Sr2IrZn (space group R3m), Zr substituting for Sr (site 1 of 2), 1 in 14 by GAM (remark: doubtful: it includes the strain energy of another functional's geometry) → substitution energy E_sub 0.67 eV
Ni3ZnSi2 (space group P6/mmm) by PBEsol → electronic density of states near the Fermi level (within about 0.4 eV) 0.421 states/eV per atom